DFT results

Formula & Space group & Case & Theory & Remark & Isotropic HFCC of ²⁹Si [MHz] & Silicon-29 dipolar hyperfine coupling constant (A∥ − A_iso)/2 [MHz] \\
\hline
diamond cubic Si & Fd-3m & Au on Si's site next to interstitial H, charge -1, spin 1/2, about C1 symmetry, nucleus: Si with 4 Si at 2.36 to 2.37 Å, 5.95 Å from the atom with the most spin & DD-PBE0 on HSE06 geometries & the isotropic part lacks core polarization & -15.8 & -3.90 \\
zinc-blende CSi & - & F_C, 3C polytype, charge +2, spin 1/2, about C3v symmetry, nucleus: Si with 1 F at 1.82 Å and 3 C at 1.83 Å, 3.54 Å from the atom with the most spin & DD-PBE0 on HSE06 geometries & probably depends on the cell's size; the isotropic part lacks core polarization & -6.77 & -5.46 \\